First-principles data

GeNi₃Te₂, two-dimensional structure by DFT-LDA => work function φ 4.56 eV
LaLuO₃ (#13), (2,2) superlattice by DFT (PBEsol) => static relative permittivity 24.5; vs experimental value: LaLuO3 (perovskite, Pnma): static permittivity = 22 (single crystal)
CLaSi₂V₂ (#123) by OFR2 (remark: doubtful: it includes the strain energy of another functional's geometry) => enthalpy of formation -0.68 eV/atom
CoSi (#62) by SOGGA => average volume per atom 11.1 Å³/atom